DFT results

compound  space group  case  theory  remark  result
reaction TiI* → Ti* + I* on Si-terminated TiSi(210) (axes b < c < a)  -  -  optB88-vdW//rev-vdW-DF2  this method puts whole depositions too far uphill  reaction energy (each species adsorbed separately) 1.04 eV
monoclinic HfO$_{2}$  P2$_{1}$/c  arsenic-on-oxygen substitution, charge state -1, at the O site coordinated by 3 Hf at 2.04–2.14 Å  r2SCAN  such values missed their lab check  initial-state O 1s binding-energy shift from the perfect crystal (one atom 3.2 Å from the defect's centre, the lower in value of 2 sorts there) -0.13 eV; initial-state O 1s binding-energy shift from the perfect crystal (one atom 3.2 Å from the defect's centre, the higher in value of 2 sorts there) -0.06 eV; initial-state O 1s binding-energy shift from the perfect crystal (one atom 4.7 Å from the defect's centre) -0.32 eV